Computed values

Task: estimate the r2SCAN+rVV10 result for the etch step (*N)2(*NH)SiCl + HF(g) + H2O(g) → (*N)2SiClF···*NH2 + H2O(g) (HF adding across the Si-N back bond (to *NH), with H2O as the proton's relay) on NH2/NH-terminated β-Si3N4(0001) (6.0 NH2/nm², 6.0 NH/nm²) (computational cell spanning 1.50 nm² in the surface plane) (remark: not checked against measurements).
Answer: coadsorption energy E_coads of both reactant molecules (negative = bound) -1.47 eV, reaction energy from separated reactants to separated products at the most favorable site found 0.12 eV and adsorbed product complex energy with respect to the isolated reactants -0.03 eV

Task: estimate the TASK result for the nitrogen vacancy with an added hydrogen atom near the interface of Si3N4 deposited on the polar faces of GaN (1.4 Å from the N-face GaN (000-1) interface (interface 2) into the amorphous Si3N4) (remark: one site in one model; shallow levels aren't counted; the passivant doesn't stay bonded at the defect; its depth differs with its charge).
Answer: preferred charge state in the p-type limit (Fermi level at the GaN VBM) 2 e and stable charge state for the Fermi level at the GaN conduction band minimum 0.00 e

Task: estimate the r²SCAN result for Hf (P63/mmc) (under uniaxial tension along [2-1-10], all other stress components relaxed).
Answer: d(Hf–Hf) (most elongated Hf–Hf bond, tensile strain ε = 7.5%) 3.434 Å, d(Hf–Hf) (most elongated Hf–Hf bond, tensile strain ε = 8.1%) 3.453 Å, d(Hf–Hf) (most elongated Hf–Hf bond, tensile strain ε = 8.8%) 3.474 Å and d(Hf–Hf) (most elongated Hf–Hf bond, tensile strain ε = 10%) 3.513 Å

Task: estimate the HSE06 on r2SCAN geometries result for an O atom (bonded to 3 In; 3.79 Å from the defect) at an O vacancy holding one H (charge -1; as H on metal; the missing O was bonded to 3 In; nearest metals In at 1.7 Å, In at 1.9 Å, In at 2.2 Å, In at 3.3 Å and In at 3.7 Å) in glassy In2O3 (remark: such values missed their lab check; a learned potential made the glass; the structure isn't a minimum in HSE06; it may ionize in a larger cell; metals trap two of the electrons, and in HSE06 such forms are almost never as stable as charge +1).
Answer: NQCC C_Q for ¹⁷O 5.61 MHz

Task: estimate the r2SCAN+rVV10 result for the reaction O-Sb(NMe2)2* + H2S → O-Sb(NMe2)(SH)* + HNMe2 (co-reactant's ligand exchange; following O-H* + Sb(NMe2)3 → O-Sb(NMe2)2* + HNMe2; the grafted Sb is bonded to one O of the surface) on α-cristobalite SiO2(101) with 4.9 single silanols per nm² (1.63 nm² cell) (remark: this method missed its lab check on barriers).
Answer: activation energy from the adsorbed state 0.30 eV, energy of the transition state above the separated reactants -0.15 eV, reverse reaction barrier relative to the adsorbed product state 0.73 eV and overall energy barrier including desorption (largest rise from any state to a later one) 0.47 eV

Q: What does r2SCAN+rVV10 on rev-vdW-DF2 geometries give for an ordered monolayer of the carboxylic acid C12H24O3 (R-COOH → RCOO* + ½ H2, R = 11-hydroxyundecyl) on pristine (100) face of TiN (surface density 3.2 molecules per nm², 2 in each cell) (remark: this kind of calculation missed its lab check; such changes were mostly too negative)?
A: The work function shift relative to the uncoated surface is 0.03 eV.

Task: estimate the PBEsol ΔSCF on r2SCAN geometries result for Cd on Ga's site next to interstitial Ga in wurtzite GaN (P63mc) (charge +2, atom: Ga with 4 N at 1.85 to 2.06 Å, 1 Cd at 2.40 Å and 3 Ga at 2.55 to 2.66 Å, part of the defect) (remark: such values missed their lab check, which had only other elements).
Answer: Ga 2p binding energy shift with respect to the pristine bulk 1.69 eV

Q: What does DD-PBE0 on HSE06 geometries give for a nearest-neighbor Mg(Zr)–Si(Zr) pair in m-ZrO2 (charge -1, spin 1/2, about C1 symmetry, nucleus: O with 3 Zr at 2.06 to 2.18 Å, 2.51 Å from the atom with the most spin) (remark: this charge is never the stable one)?
A: The a_iso(¹⁷O) is -16.3 MHz, the ¹⁷O anisotropic hfi parameter (A∥ − a)/2 is -15.2 MHz and the Voronoi spin population of the atom is 0.089 electrons.

Task: estimate the r2SCAN+rVV10 result for the reaction PCl2* → PCl* + Cl* (decomposition of an adsorbed fragment; the group's Cl moves to a surface Ge atom that is two bonds from its site, and its P atom bonds to a surface Ge atom that is bonded to its site) at neighbouring atoms of two dimers in one row (Ge-PCl2 and Ge-Cl) on otherwise clean Ge(001)-2×1 (2.56 nm² cell).
Answer: zero-point correction to the activation barrier -0.02 eV and ΔE_ZPE of the reaction 0.00 eV

Task: estimate the r2SCAN+rVV10//rev-vdW-DF2 result for Al(CH3)2Cl adsorbed on Al/Sc-terminated Al3Sc(111) precovered with 3.0 (Cp) per nm² (2.03 nm² cell) (remark: the same calculation in rev-vdW-DF2 missed its lab check on clean surfaces; the surface itself rearranges; an adsorbed state may be short-lived; may include a further rebuilding of the surface; the clean surface's cell may differ in width).
Answer: coverage-induced change in adsorption energy from the clean surface (positive if weaker) 0.57 eV

Task: estimate the HSE result for C(P) in ordered In0.25Al0.75P (P-43m) (alloy with an ordered atomic arrangement) (remark: not checked against measurements).
Answer: highest thermodynamically stable charge state 0.00 e and lowest stable charge state -1 e

Task: estimate the ωB97M-V/SMD//B3LYP-D4 result for scission of the Si–N bond of Si(NH2)2–NH in the SiNx ring cluster Si(NH2)2NH(SiH2NH)3 by HF accompanied by H3O⁺ in aqueous solution (3 additional explicit water molecules, 1 M preassociated etchant, associative pathway) (remark: this method missed its lab check).
Answer: relative electronic energy of the pre-reactive complex (separated reactants set to zero) -105.4 kJ/mol, electronic energy change from the separated reactants to the first transition state (forming the Si-O bond) -100.2 kJ/mol, electronic energy of formation of the first intermediate (adduct) from the isolated reactants -128.2 kJ/mol, ΔE(TS2, 2 H transfers) relative to separated reactants -113.6 kJ/mol, INT2 (adduct) electronic energy relative to infinitely separated reactants -166.5 kJ/mol and ΔE‡ of TS3 for 3 H transfers, measured from the separated reactants -131.7 kJ/mol

Task: estimate the HISS + one-dimensional multiphonon theory with HSE06 coupling result for Cd on Ti's site in tetragonal SrTiO3 (I4/mcm) (net spin 1 μB at charge +1 and 0 μB at charge 0, in a metastable form at charge 0) (remark: depends on the cell's size; may include a distortion of the host itself; from an extrapolated curve; such values missed their lab check badly, and real capture can be far faster).
Answer: direct multiphonon-emission cross section for valence-band hole capture at 300 K, q = 0 3.8e-16 cm²

Q: What does rev-vdW-DF2 give for an ordered monolayer of the alcohol C8H18O (R-OH → RO* + H*, R = octyl, H* on a surface anion) on bare MgO(100) (4.55 molecules per nm², 2 per cell) (remark: this kind of calculation missed its lab check; such tilts were far too large; protons moved, so the layer isn't quite the equation's product)?
A: The average cant angle of the tails, measured from the surface normal is 39 degrees.

Task: estimate the optB88-vdW//rev-vdW-DF2 result for the reaction Ni(iPr-amd)* → Ni(CH3CH(CH2)NC(CH3)NCH(CH3)CH3)* + H* on Ni/Si-terminated NiSi(010) (axes b < a < c) (iPr-amd: N,N'-diisopropylacetamidinate) (remark: the same calculation in rev-vdW-DF2 missed its lab check; the barrier may be too low, as DFT didn't follow the whole path).
Answer: intrinsic activation energy of the surface step, from the adsorbed reactant 1.29 eV

Task: estimate the HSE result for a nearest-neighbor Ta(Hf)–Y(Hf) pair in HfO2 (Pca21) (charge -1, spin 1/2, about C1 symmetry, nucleus: Hf with 7 O at 2.04 to 2.24 Å, 3.47 Å from the atom with the most spin) (remark: hardly checked against measurements for such a metal; the electron may be partly the host's own; the isotropic part lacks core polarization).
Answer: ¹⁷⁷Hf HFC principal value Aii (lowest in magnitude) 9.83 MHz, intermediate-magnitude principal value of the ¹⁷⁷Hf hyperfine tensor 10.6 MHz and largest-magnitude principal value of the ¹⁷⁷Hf hyperfine tensor 11.0 MHz

Task: estimate the DD-PBE0 on HSE06 geometries result for Mn(Ga) in zinc blende GaP (F-43m) (charge 0, spin 2, about C3v symmetry, nucleus: Mn with 4 P at 2.40 to 2.42 Å, part of the defect and with the most spin).
Answer: Voronoi spin population of the atom 4.216 electrons

Task: estimate the harmonic transition-state theory on optB88-vdW//rev-vdW-DF2 result for the reaction (CH3)3CNH2* → CH3C(CH2)(CH3)NH2* + H* on Mo(110) precovered with 8.0 Cl per nm² (1.12 nm² cell) (remark: the same calculation in rev-vdW-DF2 missed its lab check on clean surfaces' barriers; the layer rearranges into a higher form than its reference, and a lower one may exist; the barrier may be too high, as the path starts above the reactants' lowest state; may be too fast, as any rise to the separated fragments isn't counted).
Answer: log₁₀ of the forward rate constant kf (s⁻¹) at 200 °C -2.9, log₁₀ of the forward rate constant kf (s⁻¹) at 300 °C -0.3 and log₁₀ of the forward rate constant kf (s⁻¹) at 400 °C 1.5

Task: estimate the rev-vdW-DF2 result for Hf(NH2)F4 adsorbed on the Hf/N-terminated HfN(100) surface.
Answer: shortest adsorbate-to-substrate Hf–N bond distance 2.25 Å, shortest Hf_ads–Hf_surf distance 3.33 Å, shortest adsorbate-to-substrate F–Hf bond distance 2.18 Å, shortest adsorbate-to-substrate N–Hf bond distance 2.30 Å, length of the longest Hf-F bond within the adsorbed species 2.10 Å and Hf-N bond length of the adsorbed species 2.18 Å

Task: estimate the HSE result for Pb(Al) in α-Al2O3 (R-3c) (total spin moment of 0 μB in the +1 charge state and 1 μB in the 0 charge state) (remark: such values missed their lab check).
Answer: relaxation energy in charge state +1, from the equilibrium geometry of charge state 0 1.46 eV, Huang–Rhys factor S for relaxation in charge state +1 from the geometry of charge state 0 35, effective harmonic phonon energy of the q = +1 potential energy curve in the +1/0 configuration coordinate diagram 34 meV, relaxation energy in charge state 0, from the equilibrium geometry of charge state +1 1.58 eV, Huang–Rhys factor S for relaxation in charge state 0 from the geometry of charge state +1 39 and effective harmonic phonon energy of the q = 0 potential energy curve in the +1/0 configuration coordinate diagram 34 meV

Q: What does rev-vdW-DF2 give for the reaction Ni(CH2CHCH2)2* → Ni(CH2CHCH2)* + CH2CHCH2* on Ni-terminated δ-Ni2Si(100) (axes b < a < c) precovered with 6.7 CH3 per nm² (1.05 nm² cell) (remark: this method missed its lab check on clean surfaces' barriers; the layer rearranges into a higher form than its reference, and a lower one may exist; DFT didn't follow the whole path)?
A: The intrinsic activation energy of the surface step, from the adsorbed reactant is 1.55 eV and the transition-state energy referenced to the vapor-phase reactant is 1.06 eV.

Q: What does r2SCAN+rVV10 give for initially clean Nb(110) after adsorption of 26.1 F atoms per nm² (simulation cell with a 0.92 nm² cross-section parallel to the surface) (remark: a rebuilt layer, which a real surface needn't reach; from a provisional projection)?
A: The mean ICOHP for F-Nb pairs where the added F binds to 3 Nb is -2.38 eV and the mean fluorine–niobium bond order (ICOBI) for added fluorine bound to 3 Nb is 0.25.

Q: What does r2SCAN ΔSCF on r2SCAN+rVV10 geometries give for a surface Si atom (bonded to 4 Si, and to N of the adsorbate; 0.1 Å above the adsorbate-free surface's top heavy atom) beside intact adsorbed SiMe3(NMe2) on bare Si(111), with adatoms and rest atoms (2×2) (coverage 0.65 per nm²) (remark: its lab check passed, but had no case like this; the real surface's full reconstruction is left out)?
A: The Si 2p3/2 core-level binding energy (CLBE, from the surface's pre-adsorption vacuum level, aligned to one measured peak) is 105.11 eV, the Si 2p3/2 core-level shift with respect to the substrate line is 1.03 eV, the Si 2p3/2 CLS in the initial-state approximation, relative to the substrate peak is 1.10 eV and the screening component of the substrate-referenced silicon 2p3/2 binding-energy shift is -0.07 eV.

Q: What does ωB97X-D3(BJ) give for the gas-phase addition MoO2Br2 + HF → MoO(OH)Br2F?
A: The H···F separation in the product after cleavage of this bond is 4.17 Å, the product Mayer bond order for the broken hydrogen–fluorine bond is 0.00, the interatomic distance R(Mo-F) of the newly created bond in the product is 1.85 Å, the Mayer bond order of the new Mo-F bond in the product is 0.90, the interatomic distance R(H-O) of the newly created bond in the product is 0.97 Å and the Mayer bond order of the new H-O bond in the product is 0.93.